formula	space group	method	remark	E$_f$ [eV atom⁻¹]	experimental value
rhombohedral La$_2$CuAg	R3m	r²SCAN+rVV10	-	0.02	-
β-ZrSi	Cmcm	optPBE-vdW	-	-0.87	ZrSi (FeB type, Pnma): formation enthalpy -37 kcal/mol (298 K)
tetragonal BaBe$_2$P$_2$	I4/mmm	HSE	doubtful: it includes the strain energy of another functional's geometry	-0.83	-
hexagonal CuAg$_3$	P$\bar{6}$m2	rSCAN	-	0.08	-
TiAgAl2	P4/mmm	OFR2	-	-0.27	-
monoclinic K$_4$PdPtS$_4$	Cm	GGA-PBEsol	-	-0.95	-
tetragonal SrAgAuGe$_2$	I$\bar{4}$m2	GGA-PBEsol	-	-0.47	-
tetragonal Mg$_5$STe$_4$	I$\bar{4}$m2	GGA-PBEsol	-	-0.92	-
orthorhombic ScTiFe$_2$Re$_2$	Imm2	r²SCAN+rVV10	doubtful	-0.19	-
trigonal Ge$_3$Si	P3m1	GGA-PBEsol	-	0.02	-
orthorhombic Li$_4$CuNBrCl	Imm2	r²SCAN+D3(BJ)	doubtful: it includes the strain energy of another functional's geometry	-1.15	-
HgSc2Se2Te2	C2	r²SCAN	-	-1.06	-
Ta2WN3	P-62c	r²SCAN	-	-0.90	-
tetragonal Sc$_2$IrAg	P4/mmm	r²SCAN+D3(BJ)+SOC	-	-0.70	-
hexagonal TaC$_2$	P6/mmm	r²SCAN	-	1.39	-
Z phase (NbCrN)	-	OFR2	-	-0.92	-